Formula; Case; Theory; Remark; Band-center energy of the second-lowest Ta d level in the minority-spin conduction band, referenced to the VBM [eV]; Onset of the second-lowest minority-spin Ta-d level in the conduction band above E_VBM [eV]; top of the second-lowest minority-channel Ta d-like state in the conduction band above the VB edge [eV]; Filling of the second minority-spin Ta d level counted up from the lowest, in the conduction band [%]; Fraction on Ta of the second-lowest minority-spin Ta d level in the conduction band [%]
Ta_Ga-substituted α-Ga2O3 (R-3c) at an Ta fraction of 1.56% on the Ga site, 6.5×10²⁰ cm⁻³; periodic array of neutral dopants, at the undoped r2SCAN lattice, site symmetry 1, no spin-orbit coupling; LAK on r²SCAN geometries; "not checked against measurements; another form is close in energy, and other methods may prefer it"; 6.29; 6.26; 6.30; 0.0; 65